First-principles data

HSE06 on r2SCAN geometries run on amorphous In-Ga oxide (In:Ga = 1:5), Ga atom (bonded to 5 O; 2.50 Å from the defect) at interstitial H (charge -1; as a hydroxyl; nearest metals Ga at 2.5 Å, Ga at 2.5 Å, Ga at 2.6 Å, Ga at 2.6 Å and Ga at 3.0 Å) (remark: such values missed their lab check; a learned potential made the glass; metals trap two of the electrons, and in HSE06 such forms are almost never as stable as charge +1) finished: quadrupole coupling C_Q of ⁷¹Ga = 19.4 MHz
DFT-r2SCAN run on a-Ga-Zn-O (cation ratio Ga:Zn = 5:1), Ga atom (with a share of the trapped electrons; neighbours O at 1.84, 1.87 and 1.98 Å; nearest metal Ga at 2.43 Å; 1.54 Å from the defect) at an O vacancy holding one H (charge -1; as H on metal; the missing O was bonded to 3 Ga; nearest metals Ga at 1.5 Å, Ga at 1.5 Å, Ga at 1.8 Å, Ga at 3.3 Å and Ga at 3.5 Å) (remark: such values missed their lab check; a learned potential made the glass; metals trap two of the electrons) finished: quadrupole coupling C_Q of ⁷¹Ga = 20.6 MHz, field-gradient asymmetry η = 0.74